{"formula": "Sc3Se2P2", "sg": "C2/m", "xc": "r²SCAN+D3(BJ)", "mean atomic volume [Å^3/atom]": 22}
{"formula": "Sr2Bi2O7", "sg": "Imma", "xc": "r2SCAN", "mean atomic volume [Å^3/atom]": 15}